Simulation summary

crystal  system  theory  remark  site-projected s spin magnetisation (PAW sphere) [electrons]  p-projected spin density integrated over the atomic PAW sphere [electrons]  d-projected spin population within the atomic PAW sphere [electrons]
amorphous InGaZnO4 of low density (4.75 g/cm³)  Ga atom (neighbours O at 1.83, 1.85 and 1.89 Å; nearest metal Ga at 2.90 Å; 1.66 Å from the defect) with the most spin in its sphere at an O vacancy (charge +1; the missing O was bonded to 2 Ga and 1 Zn; nearest metals Ga at 1.7 Å, Ga at 1.9 Å, Zn at 2.3 Å, Ga at 3.6 Å and In at 3.8 Å)  HSE06 on r2SCAN geometries  a learned potential made the glass; this form is never the stable one in HSE06  0.056  0.069  0.017